| Crystal | Space group | System | Method | Theoretical minimum direct energy gap [eV] |
|---|---|---|---|---|
| Al₂TeSe₄ | I4/m, no. 87 | -1% uniaxial strain along [110] | GW (G0W0@HSE06) | 3.127 |